Calculated properties

| Crystal | Space group | Case | Theory | Remark | Smallest-magnitude principal value of the ⁹³Nb hyperfine tensor [MHz] | Principal component of A(⁹³Nb) with the second-largest absolute value [MHz] | ⁹³Nb HFC principal value (largest in magnitude) [MHz] | Core spin-polarization correction to the Fermi-contact hyperfine parameter a_iso of ⁹³Nb [MHz] |
|---|---|---|---|---|---|---|---|---|
| monoclinic HfO₂ | No. 14 | F substituting for O next to Nb substituting for Hf, charge +1, spin 1/2, on the O site with 3 Hf at a mean 2.08 Å, about C1 symmetry, nucleus: Nb with 6 O at 1.99 to 2.21 Å and 1 F at 2.22 Å, part of the defect and with the most spin | HSE | transition-metal guests' couplings missed their lab check; much of the isotropic part may be the PAW potential's error; the PAW potential put a test molecule's isotropic part far off; the orbital term is left out, and may be large | -152 | -197 | -503 | -50.9 |